Simulation summary

crystal; space group; theory; result
As3CoFe2Ta2Ti; Imm2; DFT (r2SCAN); theoretical minimum direct band gap 1.82 eV
KBa2BiI2; R-3m; hybrid DFT (HSE06); "theoretical minimum direct band gap 1.76 eV; theoretical band-gap energy (incl. SOC) 1.22 eV"